Task: estimate the HISS result for a (110)-oriented Fe3RhCo2 surface (space group P4/mmm) (thickness t = 4.0 Å).
Answer: work function Φ 4.3 eV

Task: estimate the r2SCAN result for the (100) surface of AgCu2Al4 (space group I4mm) (5.5 Å film) (remark: doubtful: it includes the strain energy of another functional's geometry).
Answer: surface formation energy 1.2 J m-2

Q: What does r2SCAN give for VSnS4 (space group Imma)?
A: The mean atomic volume is 21 Å^3/atom.

Task: estimate the PBEsol result for Mn2IrAl (space group F-43m) (remark: doubtful).
Answer: C12 160.1 GPa, C44 157.9 GPa, largest atomic spin magnetic moment 2.853 Bohr magnetons, Voigt-Reuss-Hill Poisson ratio ν_VRH 0.266, longitudinal sound speed in the polycrystalline material 5.768 km s⁻¹ and S-wave velocity of the polycrystalline material 3.258 km s⁻¹

Task: estimate the r2SCAN+rVV10 result for the (100) surface of Y4InSe3 (space group I4/mmm) (5.8 Å film) (remark: doubtful).
Answer: D(E) averaged from about 0.2 eV below to about 0.2 eV above E_F 0.439 states/eV per atom

Q: What does r2SCAN give for a neutral gallium antisite on the zirconium site (6-fold site) in Zr4GaC3 (space group P6_3/mmc) (48-atom supercell, elemental reference states)?
A: The formation energy is 5.5 eV.

Task: estimate the r2SCAN result for the (110) surface of Zr2RuPd (space group P4/mmm) (9.1 Å film).
Answer: surface formation energy 1.6 J m-2

Task: estimate the TM result for Co2In3AgCu4 (space group Amm2).
Answer: net magnetization 0.3 μB/atom

Q: What does HSE06 give for a substitutional yttrium impurity at the barium site (next to 5 Ba and 4 Ga) in Ba4AuGa (space group P4/mmm) (1 in every 16 substituted)?
A: The substitution energy is 0.1 eV.

Task: estimate the SevenNet-0+D3(BJ) (machine-learned potential) result for Sb4O2S2TeSe (space group Cm).
Answer: maximum zone-centre phonon frequency ω_max of the modelled cell 552.3 cm^-1 and mixing enthalpy with respect to C2/m Sb2OSSe and C2/m Sb2OSTe 1.820 meV/atom

Q: What does PBEsol give for As substituting for Ge in CaPtGeSi2 (space group I4mm) (1 in 9)?
A: The D(E) averaged from about 0.4 eV below to about 0.4 eV above E_F is 0.284 states/eV per atom.

Task: estimate the vdW-DF2 result for a substitutional rhenium impurity at the copper site in T′-La2CuO4 (1 in every 5 substituted).
Answer: D(E) averaged from about 0.4 eV below to about 0.4 eV above E_F 0.187 states/eV per atom, spin polarization near the Fermi level 30.85 %, net spin magnetic moment per cell 0.839 Bohr magnetons and largest atomic spin magnetic moment 0.534 Bohr magnetons

Task: estimate the HSE06 result for a substitutional cobalt impurity at the aluminum site (next to 6 Al and 8 Ru) in Ru2Al3 (space group I4/mmm) (1 in every 15 substituted) (remark: doubtful: it includes the strain energy of another functional's geometry).
Answer: substitution energy 1.9 eV

Q: What does HSE06 give for a (100) film of Ca4Sb2N (about 10 Å thick (on the ordered crystal's own axes), with Ba for the outermost Ca)?
A: The computed band-gap energy is 0.0 eV.

Q: What does AM05 give for A15 V3Sn?
A: The D(E) averaged from about 0.4 eV below to about 0.4 eV above E_F is 1.385 states/eV per atom.

Q: What does SCAN+rVV10 give for a neutral hydrogen vacancy defect in SrH2S2 (space group P-3m1) (periodic cell with 45 atoms)?
A: The computed largest energy gap near the Fermi level is 2.866 eV and the computed energy gap between occupied and unoccupied states is 0.783 eV.

Q: What does r2SCAN give for a (010)-oriented film of Pb3Sn2Se5 (approximately 9 Å thick, {100} in cubic notation, with zinc replacing the outermost tin)?
A: The conduction band minimum below the vacuum level is 4.1 eV.

Q: What does HSE06 give for a neutral copper vacancy defect (4-fold site) in La2Cu3Ga4Ge (space group P-4m2) (40-atom supercell, elemental reference states) (remark: doubtful: it includes the strain energy of another functional's geometry)?
A: The formation energy is 0.7 eV.

Q: What does PBEsol give for the (010) surface of AgGaS2 (space group Pna21) (4.0 Å film)?
A: The conduction band minimum below the vacuum level is 3.7 eV.

Q: What does OFR2 give for a neutral antimony antisite on the indium site in Ca3InNSb2 (space group Immm) (periodic cell with 35 atoms)?
A: The D(E) averaged from about 0.4 eV below to about 0.4 eV above E_F is 0.140 states/eV per atom.

Task: estimate the WC result for Li substituting for Au in Zr3Au2Al (space group Fd-3m) (1 in 8) (remark: doubtful: it includes the strain energy of another functional's geometry).
Answer: substitution energy 1.3 eV

Task: estimate the r2SCAN result for a (001)-oriented Ir2Rh surface (space group I4/mmm) (thickness t = 11.4 Å).
Answer: D(E) averaged from about 0.2 eV below to about 0.2 eV above E_F 1.129 states/eV per atom

Q: What does LDA give for IrCo2 (space group C2/m)?
A: The net magnetization is 1.0 μB/atom.

Task: estimate the HISS result for Sn substituting for Al in Ti4Al (space group C2/c) (1 in 6) (remark: doubtful: the average over energy may be far from the value at the Fermi level itself, and can even change the other way).
Answer: D(E) averaged from about 0.4 eV below to about 0.4 eV above E_F 0.679 states/eV per atom